With HSEsol, we obtain for a Te(Se) center (site 5 of 5) in Zr2Pt3S5Se5 in P3m1, no. 156 (1 in 15) a theoretical widest gap near the Fermi level of 0.544 eV and a theoretical gap between filled and empty levels of 0.544 eV.
Calculations on In substituting for Se (4-fold site) in Bi2Se3O10 in C2/c (1 in 6) with HSE yield a theoretical widest gap near the Fermi level of 3.754 eV and a theoretical gap between filled and empty levels of 0.000 eV.
Calculations on a neutral Sc vacancy (site 4 of 4) in YSc4AlN6 in Cm (24-atom cell) with HSE yield a theoretical widest gap near the Fermi level of 0.816 eV, a theoretical gap between filled and empty levels of 0.000 eV, a net spin moment of the cell of 3 μB and a largest spin moment on one atom of 0.598 μB.
With DFT-LDA, we obtain for an O(N) center (next to 2 Al, 1 In, 1 Sc and 2 Y) in YScAlInN4 in Cm, no. 8 (1 in 16) a theoretical widest gap near the Fermi level of 1.280 eV and a theoretical gap between filled and empty levels of 0.000 eV.
With GGA-PBEsol, we obtain for Y substituting for Ca in CaMg3O4 in Cmmm (1 in 6) a theoretical widest gap near the Fermi level of 3.909 eV and a theoretical gap between filled and empty levels of 0.000 eV.
Calculations on NaNdTiO4 in P4/nmm, no. 129 with TASK yield a theoretical widest gap near the Fermi level of 1.347 eV and a theoretical gap between filled and empty levels of 0.000 eV.
Calculations on As substituting for Se in MgAl2Se4 in I-4 (1 in 20) with DD-RSH-CAM (remark: doubtful) yield a theoretical widest gap near the Fermi level of 2.468 eV.
With HSE, we obtain for a Sb(Se) center (site 1 of 2) in a sheet of Zr3S2Se4 (1 in 12) a theoretical widest gap near the Fermi level of 0.530 eV and a theoretical gap between filled and empty levels of 0.000 eV.
With B3PW91, we obtain for Na2AcSbTe4 in P2/m, no. 10 a theoretical widest gap near the Fermi level of 1.704 eV and a theoretical gap between filled and empty levels of 1.704 eV.
Calculations on a Ga(Al) center in ordered In0.5Al0.5B2N3 in P3m1, no. 156 (1 in 4) with HSE yield a theoretical widest gap near the Fermi level of 1.177 eV and a theoretical gap between filled and empty levels of 1.177 eV.
Calculations on Na substituting for Ag (site 2 of 2) in Ag3AsS4 in Pmn21 (1 in 12) with HSE yield a theoretical widest gap near the Fermi level of 1.707 eV and a theoretical gap between filled and empty levels of 1.707 eV.
Calculations on LiNbO2 in P63/mmc with HISS yield a theoretical widest gap near the Fermi level of 3.120 eV and a theoretical gap between filled and empty levels of 2.748 eV.
Calculations on Cd11CuZn2S2Te12 in P1, no. 1 with GGA-PBEsol yield a theoretical widest gap near the Fermi level of 0.498 eV and a theoretical gap between filled and empty levels of 0.000 eV.
With r²SCAN, we obtain for a neutral Ga(Zn) center in ZnGaNO in Pmc2_1, no. 26 (32-atom cell) a theoretical widest gap near the Fermi level of 1.562 eV and a theoretical gap between filled and empty levels of 0.000 eV.
With HSE06+D3(BJ), we obtain for a Sb(Hf) center (site 2 of 3) in ordered Hf0.75Zr0.25S1.75Se0.25 in P3m1, no. 156 (1 in 12) a theoretical widest gap near the Fermi level of 0.272 eV and a theoretical gap between filled and empty levels of 0.000 eV.
With DD-PBE0, we obtain for BaN3Cl in P2_1/m, no. 11 a theoretical widest gap near the Fermi level of 6.789 eV and a theoretical gap between filled and empty levels of 6.789 eV.